Calculated properties

trigonal Ac2 Cd1 Se5 Tl2 (P3m1, No. 156) by HSE => calculated smallest valence-to-conduction band separation at the same k-point 1.76 eV
hexagonal Ir1 Mg3 (P6_3/mmc, No. 194) by r²SCAN => heat of formation -0.33 eV per atom